First-principles data

* monoclinic Li₃Ce₂PaS₆ (lithium cerium protactinium sulfide) (space group C2/m): DFT (r2SCAN) ΔEf -1.91 eV atom⁻¹
* tetragonal intermetallic Sc₅CuIn₄ (space group P4/mmm): DFT (r2SCAN) ΔEf -0.49 eV atom⁻¹
* monoclinic Tl₃YPu₂Se₆ (thallium yttrium plutonium selenide) (space group C2/m): r²SCAN+rVV10 ΔEf -1.47 eV atom⁻¹
* orthorhombic La₄AcN₅ (lanthanum actinium nitride) (space group Immm): DFT (r2SCAN) ΔEf -1.46 eV atom⁻¹